Computed values

Q: What does r2SCAN give for an interstitial N2 molecule in amorphous In-Ga-Zn oxide (In:Ga:Zn = 1:1:4) (charge 0, as an N2 molecule, with N bonded to no metal, and N bonded to Zn at 2.30 Å) (remark: a learned potential made the glass)?
A: The N-N bond length is 1.099 Å, the highest harmonic wavenumber of the defect's atoms, with the host held is 2328 cm-1 and the mean Bader charge of that N is -0.06 e.

Task: estimate the PBEsol on r2SCAN geometries result for a W vacancy at the (110) unstable stacking fault along the 1/2[1-11] slip path in W [Im-3m] (remark: not checked against measurements; the reference site may not be converged).
Answer: segregation energy (on the site nearest the fault plane, negative if bound) -0.756 eV

Task: estimate the LDA on rescaled PBEsol geometries result for a (30-31) slab of Ru [P63/mmc] (unreconstructed, terrace ending in a close pair of planes, vicinal to (10-10), second lowest-energy edge termination in PBEsol, whose least coordinated atom is Ru with 6 neighbours) (remark: not checked against measurements).
Answer: work function 4.83 eV
Measurements on Ru (hcp, P63/mmc) find a work function of 4.7 eV.

Q: What does HSE06 on r2SCAN geometries give for a Zn atom (bonded to 4 O at 1.95 to 2.01 Å) in amorphous In-Ga-Zn oxide (In:Ga:Zn = 3:1:2) (defect-free, quenched sample 5) (remark: such values missed their lab check; a learned potential made the glass; the sign means little, as η is near 1)?
A: The quadrupole coupling C_Q of ⁶⁷Zn is -12.4 MHz.

Task: estimate the r2SCAN+rVV10 result for the reaction Ru(tmm)(CO)3 → Ru(tmm)(CO)2* + CO (Ru(tmm)(CO)3 = tricarbonyl(trimethylenemethane)ruthenium) at a full inhibitor layer of benzenethiol (bound by PhSH + NH2* → C6H5S* + NH3; 3.4 per nm²), less one molecule per cell, on amorphous Si3N4 with 4.3×10¹⁴ cm⁻² NH2 and 4.3×10¹⁴ cm⁻² NH (1.16 nm² cell) (remark: an unconfirmed saddle; one patch of a glass that a learned potential made; the slab has a lower form).
Answer: Bader charge of the reacting N atom at the transition state -1.55 e, Bader charge of the reacting Ru atom at the transition state 0.87 e and Bader charge of the reacting C atom at the transition state 1.07 e

Task: estimate the HSE06 result for a vacancy of Ga in zinc-blende GaP [F-43m] (charge -2, spin 1/2, about C3v symmetry, nucleus: Ga with 4 P at 2.36 to 2.37 Å, 5.93 Å from the atom with the most spin, mean of 3 alike).
Answer: net spin on the atom (in its Voronoi cell) 0.007 electrons, net s spin on the atom (in its PAW sphere) 0.001 electrons, net p spin on the atom (in its PAW sphere) 0.005 electrons and net d spin on the atom (in its PAW sphere) 0.001 electrons

Task: estimate the r2SCAN ΔSCF result for the metal atom (of those within 4 Å) whose 1s level changes most at interstitial H (charge +1) in amorphous InGaZnO4 (remark: not checked against measurements; a learned potential made the glass; without the cell's charged background, about 0.2 eV higher per unit of positive charge; some sites include a lasting rearrangement of the glass).
Answer: core-level In 3d binding-energy shift (relative to its element's mean in the defect-free film, lowest of 11 sites where that is In) -0.20 eV, core-level In 3d binding-energy shift (relative to its element's mean in the defect-free film, highest of 11 sites where that is In) 0.62 eV, core-level In 3d binding-energy shift (relative to its element's mean in the defect-free film, mean over the 7 sites where it's bonded to 5 O) 0.29 eV and core-level In 3d binding-energy shift (relative to its element's mean in the defect-free film, mean over the 4 sites where it's bonded to 6 O) 0.03 eV

Task: estimate the ωB97M-V//PBE0-D3(BJ) result for the gas-phase reaction Mo(Me-amd)3 + NH3 → Mo(NH2)(Me-amd)2 + HMe-amd (Me-amd: N,N'-dimethylacetamidinato) (remark: not checked against measurements; the saddle lies below the separated products; the reactants first form a complex; the barrier from the reactants' complex may be much higher).
Answer: activation enthalpy at 298 K (one step, from separated reactants) -15.8 kJ/mol, Gibbs energy of activation at 298 K and 1 bar (one step, from separated reactants) 37 kJ/mol, Gibbs energy of activation at 500 K and 1 bar (one step, from separated reactants) 72 kJ/mol and Gibbs energy of activation at 700 K and 1 bar (one step, from separated reactants) 106 kJ/mol

Task: estimate the r2SCAN ΔSCF on r2SCAN+rVV10 geometries result for a Cl atom (no bond to the surface; accepting 2 H bonds from N) of reacted HCl (split into Cl (with no bond to the surface) and H (on N)) on Si(100)-(2×1), with one NH2 and one H on each dimer, and every NH2 on the same side of the row (coverage 0.85 per nm²) (remark: other products may be lower).
Answer: core-level Cl 2p3/2 binding energy (from the vacuum level of the adsorbate-free surface, calibrated to one measured line) 201.19 eV

Task: estimate the TASK on r2SCAN geometries result for heavily tellurium-doped 3C-SiC (F-43m) with 1.56% silicon-site substitution (7.6×10²⁰ cm⁻³) (periodic array of neutral dopants, at the undoped r2SCAN lattice, no spin-orbit coupling) (remark: not checked against measurements).
Answer: shift of the valence band edge on doping (aligned at the host's cores) -0.046 eV, spectral weight kept by the valence band edge 98 %, share of the valence band edge on Te 0.2 %, shift of the conduction band edge on doping (aligned at the host's cores) -0.163 eV, spectral weight kept by the conduction band edge 98 % and share of the conduction band edge on Te 8.4 %

Q: What does HISS give for an O vacancy holding one H in amorphous In-Zn oxide (In:Zn = 1:3) (Fermi level at the conduction band minimum, against ½O2 and ½H2) (remark: a learned potential made the glass; not checked against measurements; some of its traps are shallow in r2SCAN, and may ionise in a larger cell)?
A: The standard deviation over sites of the formation energy (charge -1) is 0.38 eV.

Task: estimate the PBEsol result for perovskite-phase CaTiO3 with Y occupying 2 of the Ca sites and Al occupying 2 of the Ti sites in 8 formula units (one quasi-random cell, stress-free, space group P1, pseudocubic axes a ≤ b ≤ c, single domain at 0 K and fixed strain) (remark: the same calculation in r2SCAN+rVV10 missed its lab check; the perovskite cell's tilts and polarity may come from its cation order; the cell is polar, so this may be a frozen ferroelectric's response; r2SCAN+rVV10 overestimates undoped CaTiO3's permittivity).
Answer: lowest principal static permittivity 62.7, middle principal static permittivity 67.9 and highest principal static permittivity 83.0

Q: What does ωB97M-V//ωB97X-D3(BJ) give for gas-phase elimination of the OH⁻ anion from CoCl2(OH)⁻ to leave CoCl2 (remark: not checked against measurements)?
A: The dissociation energy at 0 K is 3.98 eV.

Q: What does r2SCAN give for an O atom (bonded to 1 In and 2 Ga; to 2 In and 2 Ga without the defect; 2.57 Å from the defect) at an O vacancy holding two H (charge +2; as one H on metal and a hydroxyl; the missing O was bonded to 2 Ga and 1 Zn; nearest metals Ga at 1.8 Å, Ga at 1.9 Å, Zn at 2.1 Å, Ga at 2.5 Å and Ga at 3.7 Å) in amorphous In-Ga-Zn oxide (In:Ga:Zn = 2:1:1) (remark: not checked against measurements; a learned potential made the glass; without the cell's charged background, about 0.2 eV higher per unit of positive charge; with the core hole its sign may differ)?
A: The initial-state O 1s binding-energy shift (relative to its element's mean in the defect-free film) is 0.50 eV and the initial-state O 1s binding-energy shift (relative to the same atom without the defect) is -0.40 eV.

Q: What does RPBE on r2SCAN+rVV10 geometries give for a zero-bias junction of w-Al0.67Sc0.33N(0001) with Nb-terminated NbN(111) on both sides (8 cation planes thick, ordered alloy with zigzag chains of the rarer cation, rock-salt NbN strained to fit the film, abrupt single-domain model) (remark: not checked against measurements; the electrode is strained by up to 5.0%; a band edge may be pinned at the Fermi level)?
A: The out-of-plane electric field in the film (negative if it opposes the polarization) is -3.4 MV/cm.

Q: What does optB88-vdW//rev-vdW-DF2 give for the reaction AlH2(iPr-amd)* → AlH(iPr-amd)* + H* on Al/Ni-terminated NiAl(110) (iPr-amd: N,N'-diisopropylacetamidinate) (remark: this method puts whole depositions too far uphill)?
A: The reaction energy (each species adsorbed separately) is -0.14 eV.

Task: estimate the CCSD(T)//ωB97X-D3(BJ) result for the gas-phase reaction e + IrI3 → IrI2 + I⁺ + 2e (remark: not checked against measurements; includes a large, rough spin-orbit shift; a ground state's spin is unsure).
Answer: thermochemical threshold energy at 0 K 11.68 eV

Task: estimate the HSE06 (relaxed in HSE06) result for amorphous indium zinc oxide (1:2 In:Zn) with one O replaced by N (at an O site originally bonded to In at 2.11 Å, In at 2.13 Å, In at 2.26 Å, In at 2.32 Å) (remark: a learned potential made the glass; not checked against measurements, and a related check on crystals missed; one site in one model; includes a lasting rearrangement of the glass).
Answer: transition level below conduction band (+1/0) 0.03 eV, transition level above valence band (+1/-1) 1.51 eV and transition level above valence band (+1/0) 2.10 eV

Task: estimate the r2SCAN+rVV10 result for the reaction Ni(HCOO)* + HCOOH(g) → Ni(HCOO)2* + H* (on O) at a top Ni atom (originally bonded to 5 O) on bare NiO(100) surface (1.38 nm² cell) (remark: not checked against measurements).
Answer: reaction energy of the ligand's uptake -0.87 eV

Q: What does HSE06 on r2SCAN geometries give for an O atom (bonded to 3 In; 1.68 Å from the defect) at interstitial H (charge -1; as a hydroxyl; nearest metals Ga at 2.3 Å, In at 2.5 Å, In at 2.8 Å, In at 3.1 Å and In at 3.4 Å) in amorphous indium gallium oxide with an atomic In:Ga ratio of 1:1 (remark: such values missed their lab check; a learned potential made the glass; metals trap two of the electrons, and in HSE06 such forms are almost never as stable as charge +1; includes a lasting rearrangement of the glass)?
A: The quadrupole coupling C_Q of ¹⁷O is 3.41 MHz.

Q: What does PBEsol on HSE06 geometries give for a H interstitial defect neighboring a F interstitial defect in cubic In2O3 (charge +1, spin 1/2, about C1 symmetry, nucleus: F with 3 In at 2.14 to 2.40 Å and 1 O at 2.43 Å, part of the defect, 4.72 Å from the atom with the most spin) (remark: the defect's images may have set the spin's place)?
A: The net spin on the atom (in its Voronoi cell) is 0.024 electrons.

Q: What does r2SCAN+rVV10 give for clean TiN(100) with adsorbed WF6 (coverage 0.86 per nm², intact) (remark: this method missed its lab check)?
A: The adsorption energy (negative if bound) is -3.66 eV.

Task: estimate the LDA result for perovskite BaZrO3 with 4 Ca for Ba in 8 formula units (one quasi-random cell, stress-free, space group Pm, pseudocubic axes a ≤ b ≤ c) (remark: not checked against measurements; the perovskite cell's tilts and polarity may come from its cation order).
Answer: mean bond angle at the anions that join octahedra 154.1 degrees and largest deviation of a cell angle from 90° 0.1 degrees

Q: What does r2SCAN+rVV10 give for a free-standing (001) film of 6 cation layers cut from polar orthorhombic (Pca21) HfO2 (polar axis c, with 1 × (O replaced by NH) on each face per 26 Å² cell, faces named by its polarization as cut) (remark: not checked against measurements; the film left that phase as it relaxed, and what it became depends on the search)?
A: The effective coordination number in cation layer 1 (counted from the polarization's positive face) is 4.9, the effective coordination number in cation layer 2 (counted from the polarization's positive face) is 6.4, the effective coordination number in cation layer 3 (counted from the polarization's positive face) is 6.6, the effective coordination number in cation layer 4 (counted from the polarization's positive face) is 6.6, the effective coordination number in cation layer 5 (counted from the polarization's positive face) is 6.4 and the effective coordination number in cation layer 6 (counted from the polarization's positive face) is 4.9.

Task: estimate the rev-vdW-DF2 result for SiHF2 adsorbed on Si-terminated TiSi2(111) (Strukturbericht C54).
Answer: net Bader charge on the adsorbate -0.36 e, work function change on adsorption (one adsorbate per 1.36 nm²) 0.54 eV and highest harmonic wavenumber of the adsorbate 2079 cm-1

Q: What does r2SCAN on PBEsol geometries give for randomly distributed substitutional P on Si sites in MoSi2 [I4/mmm] (5.8 per 100 lattice sites, or 9% of the Si sites)?
A: The rough share of the projected density of states at the Fermi level (on Mo) is 70 %, the rough share of the projected density of states at the Fermi level (on Si) is 24 % and the rough share of the projected density of states at the Fermi level (on P) is 5 %.

Q: What does RPBE at r2SCAN's lattice give for a H interstitial defect neighboring Mg substituting for Hf in ordered Hf0.5Zr0.5O2 [Pc] (polar orthorhombic phase, Hf and Zr in alternate (001) planes, charge -1, C1 symmetry, local vibrational mode: the highest of 2, mainly a stretch of O-H)?
A: The harmonic wavenumber is 3560 cm-1.

Q: What does LDA on r2SCAN+rVV10 geometries give for a slab model of the monoclinic ZrO2 (010) surface (P21/c, free-standing, 6 cation layers) (with 2 HCl taken up on each face per 27 Å² cell) (remark: not checked against measurements)?
A: The surface energy (mean of both faces, relative to the crystal and free HCl at 0 K) is -0.47 J/m2, the energy relative to the bulk monoclinic (P21/c) phase and free HCl at 0 K is -132.1 meV per cation and the energy change from the bare film (per HCl taken up, negative if favorable) is -1.718 eV.

Q: What does HSE06 on r2SCAN+rVV10 geometries give for tetragonal (P42/nmc) Hf0.5Zr0.5O2 doped with 3.12 at.% Si (cation basis) (stress-free, one quasi-random Zr16Hf15SiO64 cell) (remark: not checked against measurements)?
A: The calculated band gap (counting any defect levels) is 5.91 eV.

Q: What does r2SCAN+rVV10 give for monoclinic (P21/c) ZrO2 with Ge on 12.5% of the cation sites (stress-free, one quasi-random Zr28Ge4O64 cell) (remark: the monoclinic phase is strongly distorted)?
A: The monoclinic angle is 96.8 degrees and the volume per cation site is 34.63 Å³.

Q: What does LAK on r2SCAN geometries give for a Ga atom (bonded to 4 O; 3.76 Å from the defect) at an O vacancy (charge 0; the missing O was bonded to 1 Ga and 2 Zn; nearest metals Ga at 1.6 Å, Zn at 1.7 Å, Zn at 2.4 Å, Zn at 2.8 Å and Zn at 2.8 Å) in amorphous gallium zinc oxide with an atomic Ga:Zn ratio of 1:5 (remark: such values missed their lab check; a learned potential made the glass)?
A: The quadrupole coupling C_Q of ⁷¹Ga is -13.1 MHz.

Task: estimate the r2SCAN with spin–orbit coupling result for Rb3Cu8Se6 [C2/m] (r2SCAN structure, axes b < c < a).
Answer: mean Fermi velocity 2.38 ×10⁵ m/s